Computed values

With HSE06 hybrid DFT, we obtain for a (100) film of BaMnN3 (about 8 Å thick (on the ordered crystal's own axes), with Tc for the outermost Mn) a calculated energy gap of 0.00 eV.

Calculations on tetragonal LaAg3Al(100) surface (I4mm, tetragonal) (8.6 Å thick film) with HSE06 hybrid DFT (remark: doubtful) yield a DOS near E_F (about ±0.2 eV) of 0.448 states/eV per atom.

Calculations on a S-on-B substitution (SB) in tetragonal Ta3B2 (P4/mbm, tetragonal) (1 in every 12 substituted) with r2SCAN meta-GGA yield a lattice parameter along the a axis of 6.213 Å, a unit-cell parameter c of 3.303 Å, a ⟨d_NN⟩ at the dopant site of 2.234 Å and a per-atom volume change ΔV/V_0 of 1.514 %.

With r2SCAN meta-GGA, we obtain for orthorhombic Sr5Sn3 (Fmmm, orthorhombic) a lattice parameter along the a axis of 12.17 Å, a unit-cell parameter b of 12.17 Å and a unit-cell parameter c of 16.44 Å.

With OFR2, we obtain for a neutral Cu vacancy (site 1 of 2) in TiCu3S4 (I-42m) (32-atom cell) a DOS near E_F (about ±0.4 eV) of 0.744 states/eV per atom.

With r2SCAN meta-GGA, we obtain for orthorhombic WCrO4(010) surface (Cmmm, orthorhombic) (13.4 Å thick film) (remark: not the ground state) a DOS near E_F (about ±0.2 eV) of 0.252 states/eV per atom and a largest atomic spin magnetic moment of 2.643 μB.

Calculations on the neutral La vacancy (VLa) in rhombohedral LaRuPd2Al4 (R-3m, rhombohedral) (32-atom host supercell) with HSEsol yield a DOS near E_F (about ±0.4 eV) of 0.288 states/eV per atom.

With r2SCAN meta-GGA, we obtain for the neutral C vacancy (VC) (site 5 of 6) in triclinic Ta3Nb2TiC6 (P1, triclinic) (24-atom host supercell) a mean outward displacement of first-shell atoms from the defect site of 0.049 Å and a displacement d_max of the most displaced host atom of 0.068 Å.

Calculations on a neutral Na vacancy in Na2HgBr4 (Cmmm) (28-atom cell) with TM yield a calculated largest eigenvalue gap in the neighborhood of the Fermi level of 2.152 eV and a calculated energy separation between the highest filled and lowest empty states of 0.000 eV.

With r2SCAN+D3(BJ), we obtain for an atomically thin sheet of trigonal Mg2Al2Se3Te2 (P-3m1, trigonal) (layer count 2) a cleavage energy of 0.26 J/m^2.

With DFT (PBEsol), we obtain for the neutral Se vacancy (VSe) (site 1 of 4) in monoclinic NaCr5Se8 (C2/m, monoclinic) (28-site supercell, all Δμ = 0 relative to the elemental phases) (remark: doubtful: it relaxed to a cell whose proportions differ from the given one's by over 8%) a formation energy of 2.65 eV.

With DFT-LDA, we obtain for rhombohedral Sr4PbO6 (R-3c, rhombohedral) an E_form of -2.61 eV per atom.

With PET-OMat-S+D3(BJ) (machine-learned potential), we obtain for an atomically thin sheet of monoclinic BiSeI (P21/m, monoclinic) (layer count 2) a cleavage energy of 0.25 J/m^2.

With r2SCAN meta-GGA, we obtain for neutral antisite Al on the Pt sublattice (AlPt) in rhombohedral Sc2Pt3Al (R-3m, rhombohedral) (24-site supercell, all Δμ = 0 relative to the elemental phases) a formation energy of 0.63 eV.

Calculations on a (010) thin film of TiCoNi2Al2 (thickness ≈ 12 Å, indices referred to the ordered cell, Ge substituted for the outermost Al) with r2SCAN meta-GGA yield a DOS near E_F (about ±0.2 eV) of 0.637 states/eV per atom.

Calculations on orthorhombic SrIrO3(001) surface (5.5 Å thick film) with DFT-LDA yield a DOS near E_F (about ±0.2 eV) of 0.706 states/eV per atom.

With HSEsol, we obtain for a neutral Nb vacancy (4-fold site) in Nb5S2 (P-1) (28-atom cell) a DOS near E_F (about ±0.4 eV) of 0.534 states/eV per atom.

With BEEF-vdW, we obtain for orthorhombic ordered BaRuAs0.5P0.5 (Imma, orthorhombic) a DOS near E_F (about ±0.4 eV) of 0.629 states/eV per atom.

Calculations on hexagonal LaH2F (P63mc, hexagonal) with AM05 (remark: doubtful: it includes the strain energy of another functional's geometry) yield a mixing energy relative to LaF3 and LaH3 in the P63/mmc structure of 35.74 meV per atom.

With optB86b-vdW, we obtain for an In-on-Si substitution (InSi) in tetragonal CaRhSi (P4/nmm, tetragonal) (1 in every 8 substituted) a DOS near E_F (about ±0.4 eV) of 0.530 states/eV per atom.

With PET-OMat-S (machine-learned potential), we obtain for RuZn4Cd2 (I4/mmm) a compression modulus of 93 GPa.

Calculations on monoclinic Cu2Ag3 (C2/m, monoclinic) with r2SCAN meta-GGA yield a lattice parameter along the a axis of 4.589 Å, a unit-cell parameter b of 14.67 Å, a unit-cell parameter c of 2.858 Å, a volumetric mass density of 9.953 g/cm3, an average distance from each atom to its closest neighbor of 2.693 Å and an average bond length from Cu to its 12 closest atoms of 2.766 Å.

With vdW-DF3-opt2, we obtain for monoclinic ordered Zr0.5Ti0.5Ag4 (C2/m, monoclinic) a DOS near E_F (about ±0.4 eV) of 0.507 states/eV per atom.

With DFT (PBEsol), we obtain for a F-on-N substitution (FN) in pyrite-type GeN2 (12.5% F-doped) a calculated largest eigenvalue gap in the neighborhood of the Fermi level of 1.749 eV and a calculated energy separation between the highest filled and lowest empty states of 1.749 eV.